Calculated properties

When magnesium aluminum phosphide (MgAl2P2) in P63/mmc, No. 194 (same cell size and shape as MgIn2P2) is calculated with DFT (PBEsol), the elastic stiffness constant C33 is 91.06 GPa, the elastic stiffness constant C44 is 19.67 GPa, the ν_VRH is 0.200, the longitudinal wave speed c_L in a polycrystal is 5.972 km s⁻¹, the polycrystalline transverse sound velocity is 3.656 km s⁻¹ and the Debye characteristic temperature from elastic data is 426.1 K.